[PBE+D2] trigonal Al3NP2 (No. 156), (11-20) slab, 7.2 Å thick film (remark: doubtful: it includes the strain energy of another functional's geometry): surface energy per unit area = 0.74 J/m2
[r2SCAN+rVV10] rhombohedral Ga2NP (No. 160), (11-20) slab, 7.0 Å thick film (remark: doubtful: it includes the strain energy of another functional's geometry): surface energy per unit area = 0.74 J/m2
[DFT-PBEsol] ScGaN2 (P3m1), (11-20) surface, 5.0 Å film: surface energy per unit area = 1.56 J/m2
[PET-MAD-S 1.6 (machine-learned potential)] orthorhombic ordered SrCaSi0.5Ge0.5 (No. 31), (100) slab, 7.4 Å thick film: surface energy per unit area = 0.84 J/m2
[PET-OMat-S (machine-learned potential)] hexagonal TiN (titanium(III) nitride) (No. 187), (11-20) slab, 5.7 Å thick film: surface energy per unit area = 2.12 J/m2
[PET-OMat-S (machine-learned potential)] Si3C2Ge (I-4m2), (100) surface, 8.2 Å film: surface energy per unit area = 1.20 J/m2
[DFT-PBEsol] rhombohedral CuGaTe2 (copper gallium ditelluride) (No. 166), (11-20) slab, 6.0 Å thick film: surface energy per unit area = 0.63 J/m2
[DFT-PBEsol] rhombohedral CrTaC2 (No. 166), (10-10) slab, 5.3 Å thick film: surface energy per unit area = 3.10 J/m2
[DFT-PBE] In2AgSn (P4/mmm), (110) surface, 4.7 Å film: surface energy per unit area = 0.41 J/m2
[DFT-r2SCAN] monoclinic CoAl6 (No. 12), (100) slab, 4.3 Å thick film (remark: doubtful: it includes the strain energy of another functional's geometry): surface energy per unit area = 1.33 J/m2
[DFT-PBE] tetragonal ordered Mg0.5Zn0.5O (No. 123), (110) slab, 10.7 Å thick film: surface energy per unit area = 0.72 J/m2
[DFT-PBE] rhombohedral BaSrCuO2Br (No. 160), (11-20) slab, 6.1 Å thick film: surface energy per unit area = 0.54 J/m2
[LDA+U] Ca2CuO3 (Immm), (001) surface, 6.0 Å film (remark: doubtful: it includes the strain energy of another functional's geometry): surface energy per unit area = 1.03 J/m2
[PBEsol+D3(BJ)] In3P2Sb (Imm2), (010) surface, 6.4 Å film: surface energy per unit area = 0.95 J/m2
[r2SCAN+D3(BJ)] β-gallium sesquioxide (No. 12), (001) slab, 16.9 Å thick film (remark: doubtful: it includes the strain energy of another functional's geometry): surface energy per unit area = 1.53 J/m2
[DFT-r2SCAN] cubic Li3As (trilithium arsenide) (No. 221), (111) slab, 4.5 Å thick film (remark: doubtful: it includes the strain energy of another functional's geometry): surface energy per unit area = 0.36 J/m2